| Crystal | Space group | Case | Theory | Result |
|---|---|---|---|---|
| monoclinic AlF₇ScTl | Pm, #6 | NM calculation | r²SCAN+rVV10 | mass density 4.95 g/cm³; cohesive energy E_c 5.32 eV atom⁻¹ |
| monoclinic Br₅K₂Pd | C2/m, #12 | - | r²SCAN+rVV10 | mass density 3.85 g/cm³; E_hull (compound itself excluded from the hull) 24 meV/atom; cohesive energy E_c 2.89 eV atom⁻¹ |